A Zn atom (bonded to 4 O; 3.30 Å from the defect) at interstitial H (charge -1; as a hydroxyl; nearest metals Zn at 2.4 Å, Zn at 2.5 Å, Zn at 2.6 Å, Zn at 2.6 Å and Zn at 2.7 Å) in amorphous In-Zn-O with In:Zn = 1:3 was studied in HSE06 on r2SCAN geometries (remark: such values missed their lab check; a learned potential made the glass; it may ionize in a larger cell; metals trap two of the electrons, and in HSE06 such forms are almost never as stable as charge +1), where its quadrupole coupling C_Q of ⁶⁷Zn equals 21.3 MHz.
the reactant complex of the gas-phase reaction Hf(CH3O)(MeCp)2(CH3) + SiH3NHSiH3 → Hf(N(SiH3)2)(MeCp)2(CH3) + CH3OH (singlet; second reactant: a molecular model of an imide bridge; surface modeled: silicon nitride) was studied in r2SCAN-D4//ωB97X-D3(BJ) (remark: not checked against measurements), where its enthalpy at 298 K relative to the separated reactants equals -29.5 kJ/mol.
Within LDA, Si-substituted ZrO2 with the tetragonal P42/nmc structure and an Si cation fraction of 6.25% (stress-free, one quasi-random Zr30Si2O64 cell) (remark: not checked against measurements) is found to have a mean optical permittivity of 5.46.
Within PBE0-D3(BJ), gaseous ZrCl2(OiPr)2 is found to have a dipole moment of 4.78 D, a HOMO energy of -8.42 eV, a calculated HOMO-LUMO gap of 7.48 eV, a zero-point energy of 521.4 kJ/mol, a standard entropy at 298 K of 558 J/(mol K) and a harmonic wavenumber of the strongest infrared band of 1168 cm-1.
Within vdW-DF2, 2,2,6,6-tetramethyl-3,5-heptanedione (enol) adsorbed on TiN(111), with a full layer of O in the places of the next N (coverage 0.68 per nm², intact) (remark: an idealized termination; a bond of the surface opens) is found to have a shortest bond from adsorbate O to surface Ti of 1.98 Å.
Within harmonic transition-state theory on r2SCAN+rVV10//rev-vdW-DF2, the reaction chd* → cyclo[CH2CHCHCHCHCH]* + H* on Al-terminated RuAl(100) (chd: 1,3-cyclohexadiene) (remark: the same calculation in rev-vdW-DF2 missed its lab check on barriers; the program warned about an electronic state) is found to have a log10 of the forward rate constant in s⁻¹ (200 °C) of 1.9, a log10 of the forward rate constant in s⁻¹ (300 °C) of 3.9, a log10 of the forward rate constant in s⁻¹ (400 °C) of 5.4, a log10 of the backward rate constant in s⁻¹ (300 °C, per site at unit coverages) of 6.0 and a log10 of the reaction probability per collision from the gas (300 °C) of -0.2.
CCHCHO* + O* → CCHCO* + OH* on Cu(111) was studied in optB88-vdW//rev-vdW-DF2 (remark: the same calculation in rev-vdW-DF2 missed its lab check), where its activation barrier from the separately adsorbed reactants equals 1.22 eV.
The reaction ZnEt2 → C4H9Zn* + H* (by C-H scission; ZnEt2 = diethylzinc) at a full inhibitor layer of aniline (bound by aniline → C6H6N* + ½ H2; 2.6 per nm²) on pristine Mo(110) (1.54 nm² cell, gas at 10 Pa) was studied in transition-state theory on r2SCAN+rVV10 (remark: not checked against measurements; assumes that the H is carried off; the inhibitors move aside, over an unknown barrier; with estimated vibrations), where its log10 of the net rate per site in s⁻¹, ignoring competing reactions (150 °C) equals -13.3, its log10 of the net rate per site in s⁻¹, ignoring competing reactions (250 °C) equals -10.7 and its log10 of the net rate per site in s⁻¹, ignoring competing reactions (350 °C) equals -8.9.
Within LC-ωPBE-D3(BJ)/SMD//B3LYP-D4, aqueous-phase Si–N bond scission by HF + H3O⁺ in the SiBN model cluster Si(NH2)3-NHBH2 (3 further explicit waters, etchant at 1 mol/L, its parts already together, associative path) (remark: this method missed its lab check) is found to have a Gibbs energy of the reactant complex relative to the separated reactants (25 °C) of -32.1 kJ/mol, a Gibbs energy of the first transition state relative to the separated reactants (Si-O forms, 25 °C) of -23.6 kJ/mol, a Gibbs energy of the first intermediate relative to the separated reactants (adduct, 25 °C) of -50.7 kJ/mol, a Gibbs energy of the second intermediate relative to the separated reactants (adduct, 25 °C) of -98.0 kJ/mol, a Gibbs energy of the third transition state relative to the separated reactants (2 H transfers, 25 °C) of -78.4 kJ/mol and a Gibbs energy of the third intermediate relative to the separated reactants (adduct, 25 °C) of -99.0 kJ/mol.
The band of the bend of OH bonded to Si (the lower in wavenumber of 2 such; one mode per cell) at the reacting site after the step O-H* + O-SiMe2(NMe2)* → (O)2SiMe2* + HNMe2 (earlier: SiMe2(NMe2)2 binds at O-H and loses NMe2 as HNMe2) on amorphous SiO2 with 4.1 OH per nm² (1.5 nm² cell) was studied in PBEsol (remark: such values missed their lab check in r2SCAN+rVV10; one small patch, and a learned potential made the glass; the product may have lower forms), where its harmonic wavenumber equals 831 cm-1.
Within transition-state theory on r2SCAN+rVV10, (cyclopentadienyl)tris(dimethylamido)hafnium adsorbed on a full inhibitor layer of pyrrole (bound by pyrrole → C4H4N* + ½ H2; 4.7 per nm²), less one molecule per cell, on pristine W(110) (1.48 nm² cell, gas at 10 Pa) (remark: not checked against measurements; with estimated vibrations) is found to have a log10 of the equilibrium fractional coverage by the intact molecule, ignoring reactions (250 °C) of -4.7.
Within r2SCAN-D4//ωB97X-D3(BJ), the NbI2⁺ + I + 2e⁻ channel in electron ionization of gaseous NbI3 (remark: not checked against measurements; includes a large, rough spin-orbit shift) is found to have a thermochemical threshold energy at 0 K of 10.57 eV.